Simulation summary

Crystal	Space group	System	Theory	Remark	Result
(100) tetragonal NbNiSi₂ surface	P4/nmm, tetragonal	slab thickness = 5.3 Å	DFT (r2SCAN)	-	magnetic moment 0.0 μB per atom
orthorhombic Ca₄CuNi	Pmn2₁, orthorhombic	-	DFT (PBEsol)	-	density of states within about 0.4 eV of the Fermi energy 0.734 states/eV per atom; ΔH_mix relative to Ca₂Ni (Pnma) and Ca₂Cu (Pnma) -2.673 meV per atom
(11-20) trigonal SrPtWO₆ surface	P312, trigonal	slab thickness = 10.5 Å	DFT (r2SCAN)	doubtful: a missing or small moment may come from starting with too little spin, or none	electron affinity (EA) 5.7 eV
monoclinic Ti₅V₃C₂N₂	Cm, monoclinic	Si_C center (next to 3 Ti and 3 V), substitution level 1/4	optB88-vdW	-	density of states within about 0.4 eV of the Fermi energy 0.684 states/eV per atom
V2AgO6	P-1	(100) surface, 3.5 Å film	HISS	-	valence band maximum below the vacuum level 8.1 eV
orthorhombic Pd₈InGa₂	Immm, orthorhombic	Au_Pd center (next to 2 Ga, 2 In and 7 Pd), substitution level 1/24	r2SCAN+rVV10	-	density of states within about 0.4 eV of the Fermi energy 0.353 states/eV per atom
(110) tetragonal Ti₅WCo₄ surface	P4/mmm, tetragonal	slab thickness = 6.4 Å	hybrid DFT (HSE06)	-	calculated E_g 0.0 eV
orthorhombic ordered Sr₀.₅Ca₀.₅HfO₃	Imm2, orthorhombic	Oᵢ (q = 0) center, 30-atom host supercell	DD-r2SCANH	-	calculated largest spacing between adjacent energy levels near the Fermi level 6.948 eV; calculated HOMO-LUMO gap 6.948 eV